## Sn₂SSe₃ (P3m1), on the lattice of W2SSe3
r²SCAN+D3(BJ) results
DOS within ~0.2 eV of E_F: 0.503 states/eV per atom

## Ba₆In₂NF (Fm3̄m)
AM05 results
DOS within ~0.2 eV of E_F: 0.895 states/eV per atom

## AuCuSn₂ (Imm2), -1.5% uniaxial strain along [010], other dimensions held
optB88-vdW results
DOS within ~0.2 eV of E_F: 0.338 states/eV per atom
E(ε) − E(0): 2.030 meV per atom
σ_uniaxial (tensile > 0): -2.113 GPa

## CoNi3O4 (Cmmm)
r²SCAN+rVV10 results
remark: doubtful: the run may have ended in a false, metastable or unconverged electronic or spin state
DOS within ~0.2 eV of E_F: 0.384 states/eV per atom
DOS spin polarization near E_F: -99.76 %

## Sr2TiRuO6 (P4/mmm), +2.4% biaxial strain in the (001) plane, other dimensions held
r2SCAN results
DOS within ~0.2 eV of E_F: 0.153 states/eV per atom

## tetragonal SrRuO₃ (I4/mcm), +2.4% uniaxial strain along [100]
SCAN results
DOS within ~0.2 eV of E_F: 0.623 states/eV per atom
DOS spin polarization near E_F: 23.13 %
max. atomic spin moment m_s: 0.140 μB
measured: unstrained SrRuO3 (perovskite, Pnma): ordered moment = 1.4 μB (for Ru, neutron diffraction)

## Ag₂YTe₂F (Cmmm)
PBEsol results
DOS within ~0.2 eV of E_F: 0.224 states/eV per atom

## W₆PtPd (P4/mmm)
PBEsol results
DOS within ~0.2 eV of E_F: 0.809 states/eV per atom

## ScGe₂BiSe₅ (P3m1), +1% biaxial strain in the (0001) plane
LDA results
remark: doubtful: the average over energy may be far from the value at the Fermi level itself, and can even change the other way
DOS within ~0.2 eV of E_F: 0.201 states/eV per atom

## CaF2-type NiSi₂, -1.6% uniaxial strain along [001]
LDA results
DOS within ~0.2 eV of E_F: 0.292 states/eV per atom
average v_F: 6.650 10⁵ m/s
E(ε) − E(0): 0.695 meV per atom
σ_uniaxial (tensile > 0): -1.310 GPa

## PtNiGe₂ (Pmn2₁), +3.6% shear strain between [010] and [001]
PBEsol results
DOS within ~0.2 eV of E_F: 0.301 states/eV per atom
E(ε) − E(0): 5.858 meV per atom
σ_shear: 3.529 GPa

## Ni₂PClBr₂, 2D form, +1.5% uniaxial strain in its plane, at right angles to a shortest lattice vector
PBEsol results
DOS within ~0.2 eV of E_F: 0.408 states/eV per atom
DOS spin polarization near E_F: 1.64 %
max. atomic spin moment m_s: 0.753 μB
uniaxial stress (tension positive): 0.846 N/m

## Pd₅CdAs (P4/mmm)
PBE results
DOS within ~0.2 eV of E_F: 0.361 states/eV per atom

## V₂O₅ (Cmmm)
PBEsol results
DOS within ~0.2 eV of E_F: 0.167 states/eV per atom

## AuAg (P6₃/mmc)
PBEsol results
DOS within ~0.2 eV of E_F: 0.275 states/eV per atom

## TiN
BLYP results
DOS within ~0.2 eV of E_F: 0.459 states/eV per atom
average v_F: 6.567 10⁵ m/s
Hill shear modulus: 172.7 GPa
Hill-averaged Young's modulus: 424.5 GPa
C11: 517.2 GPa
C12: 132.7 GPa
measured: shear modulus = 192 GPa (cubic), Young's modulus = 450 GPa (298 K), C11 = 625 GPa (cubic), C12 = 165 GPa (cubic)